Computed values

- W2S3Se (space group P3m1), neutral S-on-W antisite (next to 6 S), 24-atom cell, from the pure elements: PBE+D3(BJ) energy of formation 6.2 eV
- hexagonal SnReS4 (space group P-6m2, No. 187), neutral vacancy on the sulfur sublattice (VS) (next to 3 Sn), supercell size: 24 atoms, reference: pure elements: DFT-PBE (remark: doubtful: it includes the strain energy of another functional's geometry) energy of formation 0.6 eV